First-principles data

At the PBEsol ΔSCF on HSE06 geometries level, a Si atom (bonded to 1 O at 1.60 Å, 2 N at 1.72 to 1.76 Å and 1 Si at 2.59 Å; 1.4 Å from the defect's centre; 1.6 Å into the amorphous Si2N2O from the interface) at an O vacancy (charge 0; 2.8 Å into the amorphous Si2N2O from the interface) in a stack of Si2N2O on (001)-oriented Si (remark: atoms' shifts narrowly missed their lab check; one small model of the interface; the frozen core made Si's shifts 12% too large in test molecules; includes this model's interface dipole) shows a Si 2p core-level shift relative to the mean binding energy inside defect-free Si of 2.18 eV, an initial-state component of the Si 2p binding-energy shift, referenced to the average peak position inside the pristine silicon of 1.17 eV and a ΔBE(Si 2p), final-state term, w.r.t. mean line inside defect-free Si of 1.01 eV.